bare TiN(100), reaction Ru(dmbd)(CO)3 → Ru(dmbd)(CO)2* + CO* (Ru(dmbd)(CO)3 = tricarbonyl(2,3-dimethylbutadiene)ruthenium) at a full inhibitor layer of butanethiol (bound by BuSH → C4H9S* + ½ H2; 5.6 per nm²), less one molecule per cell,, 1.78 nm² cell by r²SCAN+rVV10 (remark: not checked against measurements; a spectator ligand has slipped on or left its metal; from a constrained structure, not a true saddle; other bonds change too; the inhibitors move aside, over an unknown barrier; the reference layer relaxed to a lower form) → transition-state energy (relative to the separated reactants) 2.23 eV, shift of the transition-state energy by the inhibitor (inhibited less uninhibited surface, each at its best site) 3.22 eV